First-principles data

optB88-vdW//r2SCAN+rVV10 run on clean ruthenium (0001) surface, reaction [C2H5O]* + Ru(PhEt)(Et-chd) → [C2H5O]Ru(PhEt)* + Et-chd (Ru(PhEt)(Et-chd) = (1-ethyl-1,4-cyclohexadiene)(ethylbenzene)ruthenium) at a full inhibitor layer of ethanol (bound by EtOH → C2H5O* + ½ H2; 5.7 per nm²), cell footprint 1.57 nm² (remark: not checked against measurements; from a constrained structure, not a true saddle; the products lie above the transition state) finished: ΔETS (vs. separated reactants) = 1.31 eV
one-shot HSE06 on r2SCAN+rVV10 orbitals and geometries run on (100)-cut slab of alpha-PbO2-type GeO2 (Pbcn) with 5 cationic layers and vacuum on both sides, bare slab, Miller indices for a 4.3 × 5.3 × 4.8 Å cell (remark: not checked against measurements; the k-mesh can miss a band edge) finished: electron affinity E_vac − EC (bulk EC, avg. of both faces) = 6.19 eV
RPBE//rev-vdW-DF2 run on an adlayer of NH on Ni(111), 0.85 nm² cell (remark: not checked against measurements; the surface itself rearranges; at best metastable in rev-vdW-DF2) finished: E_f per adsorbate at 15.3 nm⁻² (average, referenced to NH3(g) and H2(g)) = 1.41 eV
DFT-HSE06 run on stack of monoclinic HfO2(010) between TiN(001) electrodes with 3.7 more O per nm², the stack's interface 1 (remark: one small model of the interface; this method failed its lab check) finished: conduction band offset between the metal Fermi level and the oxide, E_CBM − EF = 1.96 eV